Calculated properties

intermetallic LiTiPdAl (F4̄3m) was studied in r²SCAN, where its volumetric mass density equals 5.441 g/cm^3, its average nearest-neighbor distance ⟨dNN⟩ equals 2.652 Å, its lattice constant a equals 6.125 Å and its average nearest-neighbor distance at the 8-coordinate Ti site equals 2.652 Å.
B20 nickel monosilicide (under uniaxial strain of +2.4% in the [111] direction, other dimensions fixed) was studied in PET-OMat-S (machine-learned potential), where its total energy per atom referenced to zero strain equals 4.734 meV/atom and its uniaxial stress (tension positive) equals 5.396 GPa.
ordered AlAs₀.₂₅Sb₀.₇₅ (P4̄m2) was studied in GGA-PBEsol, where its vt (polycrystal) equals 2.728 km/s and its θD from elastic constants equals 299.1 K.
BaAgSbSe₃ (P2₁/m) was studied in GGA-PBEsol, where its lowest zone-center optical phonon frequency (negative if imaginary) equals 32.09 cm^-1.
BaCuZnSn (R3m) was studied in GGA-PBEsol, where its lowest zone-center optical phonon frequency (negative if imaginary) equals 55.97 cm^-1.
CdSbO₂Cl (P2₁/m) was studied in r²SCAN, where its lowest zone-center optical phonon frequency (negative if imaginary) equals 72.76 cm^-1, its average ε∞ equals 4.274 and its direction-averaged n(0) equals 2.067.
Within GGA-PBEsol, the hafnium germanide Hf₂Ge (I4/mcm) (-0.5% strain applied along the [110] axis) is found to have a mean atomic volume of 18.7 Å^3/atom.
Within PBEsol+D3(BJ), ZnAlAsS (R3m) (biaxially strained by -3.6% in the (0001) plane) is found to have a mean atomic volume of 19.5 Å^3/atom.
Zr₄SnC₂Sb (P6̄m2) was studied in r²SCAN, where its ab-plane electron-phonon resistivity at 300 K equals 22.73 μΩ-cm, its c-axis ρe-ph at 300 K equals 70.31 μΩ-cm, its electron-phonon coupling constant λ equals 0.574 and its electron MFP at 300 K equals 5.218 nm.
Within HSEsol, intermetallic ZrCu₂Zn (Fm3̄m) is found to have a calculated bandgap energy of 0.00 eV.
Sn₇Se₅Te₂ (R3̄m) ([112̄0]–[0001] shear strain: +6.75%) was studied in SevenNet-0 (machine-learned potential), where its total energy per atom referenced to zero strain equals 13.59 meV/atom and its shear stress equals 2.221 GPa.
MgCd₅S₄Te₂ (Cm) was studied in r²SCAN, where its electron band mass equals 0.15 m₀.
Within MACE-MPA-0 (machine-learned potential), ScCoFeGe2 (I-4m2) (-0.75% biaxial strain in the (001) plane) is found to have a total energy per atom referenced to zero strain of 0.572 meV/atom and a mean in-plane stress σ∥ (positive = tensile) of -0.849 GPa.
Within HSE, Cd4ZnSe2Te3 (R3m) is found to have an electron band mass of 0.11 m₀.
intermetallic TiPdNiAu (I4̄m2) was studied in GGA-PBEsol, where its compression modulus equals 200 GPa.
K4CuP2S8 (P-1) was studied in HSE, where its volumetric mass density equals 2.183 g/cm^3, its average nearest-neighbor distance ⟨dNN⟩ equals 2.368 Å, its lattice constant a equals 6.523 Å, its b equals 6.880 Å, its cell length c equals 9.266 Å and its average nearest-neighbor distance at the 4-coordinate Cu site equals 2.323 Å.
Within HISS, intermetallic Pd₂PtSn (P4/mmm) (biaxially strained by -4.5% in the (001) plane, cell otherwise fixed) (remark: doubtful: the average over energy may be far from the value at the Fermi level itself, and can even change the other way) is found to have a mean density of states in a window of roughly ±0.2 eV centred on EF of 0.209 states/eV per atom.
Within PBEsol+D3(BJ)-ATM, ordered MgTe₀.₂₅Se₀.₇₅ (Pm3̄m) (biaxially strained by -1% in the (111) plane) is found to have a total energy per atom referenced to zero strain of 1.742 meV/atom and a mean in-plane stress σ∥ (positive = tensile) of -1.358 GPa.
Sr₂YSbO₆ (C2/m) (at the lattice parameters of Sr₂ScSbO₆) was studied in GW (G₀W₀@HSE06), where its calculated smallest valence-to-conduction band gap at the same k-point equals 7.532 eV.
ordered Cd₀.₈₇₅Zn₀.₁₂₅Te (P3m1) was studied in GGA-PBEsol (remark: without LO-TO splitting), where its highest optical phonon frequency at Γ equals 182 cm^-1.
Within HISS, InHCl (I4/mmm) (external pressure of 4 GPa) is found to have a calculated bandgap energy of 3.15 eV.
Pb3Si5 (R3m) was studied in r²SCAN, where its volumetric mass density equals 5.827 g/cm^3, its average nearest-neighbor distance ⟨dNN⟩ equals 2.549 Å, its lattice constant a equals 4.243 Å, its cell length c equals 41.78 Å and its average nearest-neighbor distance at the 4-coordinate Pb site equals 2.643 Å.
Within PET-OMAD-S (machine-learned potential), the gold iridium selenide AuIrSe₂ (R3̄m) is found to have a compression modulus of 105 GPa.
Within HSE, ordered MgSn₀.₅Ge₀.₅Se₃ (R3) is found to have a calculated smallest valence-to-conduction band gap at the same k-point of 0.878 eV.
Hg2SnSiAs4 (I-4) was studied in GGA-PBEsol (remark: doubtful), where its lattice thermal conductivity parallel to c (300 K) equals 1.035 W/(m·K).
Within HSE, intermetallic HfCrAg (P4/nmm) (at the lattice parameters of HfNbAg) is found to have a mean density of states in a window of roughly ±0.2 eV centred on EF of 0.650 states/eV per atom.
Within WC, ordered Ta₂W₀.₅Mo₀.₅ (P4/mmm) is found to have a mean density of states in a window of roughly ±0.2 eV centred on EF of 0.967 states/eV per atom.
Within r²SCAN, Al₇P₄SbAs₂ (P1) is found to have an average ε∞ of 8.119 and a direction-averaged n(0) of 2.849.
Ba₂SH₂ (P3̄m1) was studied in SevenNet-0 (machine-learned potential), where its compression modulus equals 28 GPa.
Within HSE06+D3(BJ), ZrTiPSe2 (P2/m) is found to have a mean atomic volume of 19.3 Å^3/atom.
AgAuAl2O4 (P-6m2) was studied in DFT-LDA, where its calculated smallest valence-to-conduction band gap at the same k-point equals 1.811 eV.
Within SOGGA, intermetallic CaPdCuZn (R3m) is found to have a calculated bandgap energy of 0.00 eV.